DFT results

* clean (111) facet of Cu, reaction phenol → C6H5O* + H* (by C-H scission), simulation cell cross-section 0.88 nm²: r2SCAN+rVV10 (remark: not checked against measurements) E(adsorbed products) − E(separated reactants) -0.26 eV
* gaseous PMe2(iPr), name: isopropyldimethylphosphine: ωB97M-V without VV10//ωB97X-D3(BJ) (remark: not checked against measurements) mean static electronic polarizability ⟨α⟩ 13.8 Å^3
* bare amorphous Al2O3, reaction Hf(NEtMe)4 → Hf(NEtMe)3* + NEtMe* (Hf(NEtMe)4 = tetrakis(ethylmethylamido)hafnium), 1.11 nm² cell: rev-vdW-DF2//r2SCAN+rVV10 (remark: not checked against measurements; one patch of a glass that a learned potential made) E(adsorbed products) − E(separated reactants) -3.04 eV
* hydroxylated monoclinic HfO2(-111), with 2.3 terminal OH and 2.3 bridging OH per nm², surface Hf atom (bonded to 7 O; 1.8 Å below the adsorbate-free surface's top heavy atom) beside reacted SiMe3(OMe) (split into C3H9Si (on O) and CH3O (on Hf)), coverage 0.76 per nm²: HSE06 ΔSCF on r2SCAN+rVV10 geometries (remark: its lab check passed, but had no case like this; other products may be lower; less sure for a transition metal in a compound) EB(Hf 4f7/2) − EB(substrate Hf 4f7/2) 0.18 eV
* Nb-substituted InGaZnO4 (R3m, 25% of the Zn sublattice, 3.1×10²¹ cm⁻³), periodically doped crystal, Ga and Zn segregated by layer, neutral dopants, cell held at the pristine r2SCAN size and shape, no spin-orbit interaction: r²SCAN (remark: the same calculation in HSE06 missed its lab check) m_opt,∥c (undoped host, RBA, matched electron concentration) 1.01 mₑ, conductivity effective mass perpendicular to c (pristine host, rigid-band model, same electron density) 0.561 mₑ
* bare Ru(0001), reaction [C6H4N3]H* + Hf(NMe2)4 → [C6H4N3]Hf(NMe2)3* + HNMe2 (Hf(NMe2)4 = tetrakis(dimethylamido)hafnium) at a full inhibitor layer of benzotriazole (bound by benzotriazole → C6H5N3*; 1.9 per nm²), 1.57 nm² cell: r2SCAN+rVV10 d_short(H-N) of the reacting pairs at the TS 1.22 angstrom, longer forming-or-breaking H-N distance at the TS 1.37 angstrom, d_short(Hf-N) of the reacting pairs at the TS 2.20 angstrom, longer forming-or-breaking Hf-N distance at the TS 3.50 angstrom
* Si3H8 adsorbed on hydroxylated α-cristobalite SiO2(101) with 4.9 single Si–OH groups per nm², molecular adsorbate, areal density 0.61 nm⁻²: ωB97M-V//r2SCAN+rVV10 (remark: the same calculation in r2SCAN+rVV10 missed its lab check) adsorbate binding energy Eb (more negative = stronger binding) -0.54 eV
* amorphous Si2N2O with 1.7 NH2, 3.4 OH and 3.4 NH per nm², etch step (*NH)2(*O)SiF + HF(g) → (*NH)2SiF2 + *OH (HF breaking the Si-O back bond), at the Si that starts bonded to F at 1.59, O at 1.64, N at 1.69 and N at 1.71 Å, whose 1.64 Å bond breaks, 1.18 nm² cell: r2SCAN+rVV10 (remark: its edge-sharing tetrahedra may be unusually reactive; one patch of a glass that a learned potential made; one site of one small amorphous model; the surface is metastable, as it has a lower form) zero-point vibrational energy (ZPVE) contribution to the reaction energy from isolated reactants to product 0.08 eV
* C in Fd-3m, Os on C's site, net spin 1 μB at charge +1 and 0 μB at charge 0: HSE06 (remark: such barriers missed their lab check, and real ones can be far lower) Marcus hole-capture barrier, q = 0 0.71 eV
* isolated neutral H–Al atom pair, lowest state found, head-on (180° c.m. scattering), c.m. energies: scalar-relativistic CCSD(T) (remark: not checked against measurements) distance of closest approach at 1 eV 1.071 angstrom, distance of closest approach at 3 eV 0.995 angstrom, distance of closest approach at 10 eV 0.835 angstrom, distance of closest approach at 30 eV 0.620 angstrom, distance of closest approach at 100 eV 0.3639 angstrom, distance of closest approach at 300 eV 0.212 angstrom
* aqueous Ge–O cleavage intermediate of Ge(OGeH3)(OH)2-OGeH3 (cluster model for GeO2) with HCl as the attacking reagent, 3 further explicit waters, etchant at 1 mol/L, its parts already together, associative path; at this point: adduct: B3LYP-D4/C-PCM length of the Ge–O bond to the leaving group 1.939 angstrom, length of the new Ge-Cl bond 2.386 angstrom, bond angle between the newly attached and departing groups 178 °
* Ti at the Σ17 (530)[001] symmetric tilt grain boundary in bcc Mo, substituting for Mo 3.0 Å from the boundary plane, one solute atom per 0.87 nm²: r²SCAN (remark: this method missed its lab check) segregation energy relative to a substitutional site in bulk Mo (negative = favorable segregation) 0.08 eV
* wurtzite Al0.67Sc0.33N doped with 8.33% B on the cation sites, (0001) film, -3% biaxial strain, one Al28Sc16B4N48 SQS: LDA (remark: not checked against measurements) cell length a 3.132 angstrom, unit-cell parameter c 5.032 angstrom
* a free-standing (010) film of 8 cation layers cut from polar orthorhombic (Pca21) Hf0.5Zr0.5O2, polar axis c, Hf and Zr in alternate planes, with 2 H2O taken up on each face per 27 Å² cell: r2SCAN+rVV10 (remark: not checked against measurements) mean surface M–(μ_4-O) bond distance 2.17 angstrom, mean net Bader charge of surface O coordinated to 4 metal atoms -1.34 e, average metal–OH bond length of surface μ_1-OH 2.01 angstrom, average q_Bader of surface OH bound to 1 cation -0.66 e, average metal–OH bond length of surface μ_2-OH 2.16 angstrom, average net charge from Bader analysis of surface OH attached to 2 metal centers -0.68 e
* isolated neutral Mn–Fe atom pair, lowest of the calculated electronic states: scalar-relativistic r2SCAN energy spacing of the two most stable electronic configurations identified at an interatomic distance of 0.8 Å 0.14 eV, energy spacing of the two most stable electronic configurations identified at an interatomic distance of 0.9 Å 0.20 eV, energy spacing of the two most stable electronic configurations identified at an interatomic distance of 1 Å 0.04 eV, energy spacing of the two most stable electronic configurations identified at an interatomic distance of 1.1 Å 0.18 eV, energy spacing of the two most stable electronic configurations identified at an interatomic distance of 1.2 Å 0.33 eV, energy spacing of the two most stable electronic configurations identified at an interatomic distance of 1.3 Å 0.13 eV
* amorphous In-Ga-Zn oxide (In:Ga:Zn = 1:3:6), hydroxyl's O at interstitial H (charge +1): r2SCAN with half a core hole (remark: such values missed their lab check; a learned potential made the glass; some sites aren't minima in HSE06; some sites include a lasting rearrangement of the glass) mean O K-edge absorption onset over 15 sites (cross-section threshold 0.25 Mb, 1 eV broadening, calibrated to the measured ZnO peak) 533.76 eV, lowest site-resolved O K-edge NEXAFS onset (15 sites, threshold of 0.25 Mb, spectra broadened by 1 eV and calibrated to the experimental peak of ZnO) 532.99 eV, oxygen K-edge X-ray absorption threshold, highest of 15 sites, taken where the cross section reaches 0.25 Mb with 1 eV broadening and calibration against the measured peak of ZnO 534.50 eV, 1σ(E_onset) for O K-edge absorption over 15 sites 0.44 eV, mean E_onset at the O K edge (3 sites bonded to 1 Ga + 1 Zn, threshold 0.25 Mb, broadening 1 eV, calibrated to expt. ZnO peak) 534.10 eV, mean E_onset at the O K edge (3 sites bonded to 1 In + 2 Zn, threshold 0.25 Mb, broadening 1 eV, calibrated to expt. ZnO peak) 533.27 eV